First-principles data

We ran evGW0@r2SCAN on SbBr3 (antimony tribromide) (P-1, #2) (at 2 GPa) and found that its computed minimum direct band gap is 3.110 eV.